Computed values

Task: estimate the MACE-MPA-0 (machine-learned potential) result for rhombohedral Ge4CuSSe4 in R3m (remark: without LO-TO splitting).
Answer: highest optical phonon frequency at Γ 251 cm⁻¹

Q: What does DFT-r2SCAN give for monoclinic Fe2AuC in C2/m?
A: The calculated electronic band gap is 0.00 eV.

Task: estimate the DFT-r2SCAN result for Al2PSb in Pmc21 (+1.2% uniaxial strain along [001]).
Answer: lowest zone-center optical phonon frequency (negative if imaginary) 59.41 cm⁻¹

Task: estimate the DFT-HSE06 result for tetragonal Cs2ThBr5I in I4mm (+1.6% uniaxial strain along [100]).
Answer: volume 44.4 Å3/atom

Q: What does DFT-r2SCAN give for ZnTiF6 in Fm-3m (+3% biaxial strain in the (001) plane, other dimensions held)?
A: The mean nearest-neighbour (NN) spacing is 1.900 Å, the minimum distance from F to its nearest neighbors is 1.886 Å and the longest center-to-vertex distance in the F coordination polyhedron is 2.106 Å.

Q: What does DFT-PBEsol give for monoclinic SiO2 in C2?
A: The maximum phonon frequency at Γ (simulation cell) is 1193 cm⁻¹.

Task: estimate the DFT-PBEsol result for AlB3P2Sb2 in Cmm2 (at 3 GPa) (remark: without LO-TO splitting).
Answer: highest optical phonon frequency at Γ 638 cm⁻¹

Q: What does DFT-HSE06 give for MnRh in Pm-3m (+2.4% biaxial strain in the (110) plane, other dimensions held)?
A: The lowest zone-center optical phonon frequency (negative if imaginary) is 188.2 cm⁻¹.

Q: What does DFT-PBEsol give for hexagonal Mo2SnC in P-6m2?
A: The bulk modulus B0 is 209 GPa.

Q: What does DFT-HSE06 give for PrNiC2 in Amm2?
A: The calculated electronic band gap is 0.00 eV.

Q: What does PET-OMAD-S (machine-learned potential) give for orthorhombic SrAgGe3 in Fmm2?
A: The volume is 21.4 Å3/atom.

Q: What does DFT-HSE06 give for rhombohedral NaIrF6 in R-3m?
A: The formation enthalpy is -1.92 eV/atom.

Task: estimate the PET-OMat-S (machine-learned potential) result for B2CSe in I-42d (on the lattice of B2CS).
Answer: lowest zone-center optical phonon frequency (negative if imaginary) 270.5 cm⁻¹

Task: estimate the DFT-PBEsol result for orthorhombic Ti2MoAl in Ama2.
Answer: volume 15.6 Å3/atom

Task: estimate the MACE-MPA-0 (machine-learned potential) result for tetragonal YScTe in P4/nmm.
Answer: lowest zone-center optical phonon frequency (negative if imaginary) 71.61 cm⁻¹

Task: estimate the DFT-r2SCAN result for orthorhombic Mg3SSe2 in Immm (-1% biaxial strain in the (001) plane).
Answer: volume 19.1 Å3/atom

Task: estimate the PET-OMAD-S (machine-learned potential) result for orthorhombic Sc3Sb2S in Immm (on the lattice of Sc3As2S).
Answer: lowest zone-center optical phonon frequency (negative if imaginary) 46.00 cm⁻¹

Task: estimate the HISS result for tetragonal ordered Hf0.5Zr1.5Hg in P4mm.
Answer: lowest zone-center optical phonon frequency (negative if imaginary) 67.23 cm⁻¹

Task: estimate the AM05 result for tetragonal NiAu3 in P4/mmm (-4.5% biaxial strain in the (001) plane, other dimensions held).
Answer: DOS within ~0.2 eV of EF 0.511 states/eV per atom and mean carrier speed at the Fermi energy 5.847 10⁵ m/s

Q: What does CHGNet 0.3.0 (machine-learned potential) give for YGaCO in R-3m (-4.5% uniaxial strain along [1-100])?
A: The energy relative to the unstrained structure is 12.63 meV per atom and the σ_uniaxial (tensile > 0) is -6.259 GPa.

Q: What does DFT-HSE06 give for cubic Au4Pb4BiSb3 in P-43m?
A: The calculated electronic band gap is 0.00 eV.

Q: What does DFT-HSE06 give for Ni2Al in Fd-3m (on the lattice of Ni2In)?
A: The calculated electronic band gap is 0.00 eV.

Task: estimate the DFT-r2SCAN result for Ba2RuRhPb2 in P-4m2.
Answer: lowest zone-center optical phonon frequency (negative if imaginary) 53.83 cm⁻¹

Q: What does DFT-PBEsol give for hexagonal NaLuO2 in P6_3/mmc (-1% uniaxial strain along [1-100])?
A: The volume is 13.1 Å3/atom.

Task: estimate the DFT-PBEsol result for triclinic ordered ZnSn0.5Si0.5Sb1.5P0.5 in P1.
Answer: volume 26.6 Å3/atom

Q: What does HISS give for InSn in Fddd?
A: The DOS within ~0.4 eV of EF is 0.423 states/eV per atom.

Task: estimate the DFT-r2SCAN result for ω-Nb in P6/mmm (-1.5% uniaxial strain along [1-100]).
Answer: DOS within ~0.2 eV of EF 0.938 states/eV per atom, mean carrier speed at the Fermi energy 4.652 10⁵ m/s, energy relative to the unstrained structure 2.579 meV per atom and σ_uniaxial (tensile > 0) -2.895 GPa

Task: estimate the r2SCAN-L result for Sc2RuIn in P4/mmm (at 1 GPa).
Answer: calculated electronic band gap 0.00 eV

Q: What does PET-OMat-S (machine-learned potential) give for Ir3In2Al in P4/mmm (+1.2% biaxial strain in the (001) plane)?
A: The lowest zone-center optical phonon frequency (negative if imaginary) is 55.15 cm⁻¹.

Q: What does PBEsol+SOC give for cubic Ti2PdAg in Fm-3m?
A: The DOS within ~0.2 eV of EF is 1.572 states/eV per atom, the largest local spin magnetic moment μ_spin is 0.372 μB and the largest magnitude of the atomic orbital moment μL is 0.002 μB.

Q: What does DFT-r2SCAN give for CaS3 in P-421m?
A: The electron band mass is 0.62 m_0.

Task: estimate the DFT-PBEsol result for monoclinic NiAs2 in C2/c.
Answer: bulk modulus B0 91 GPa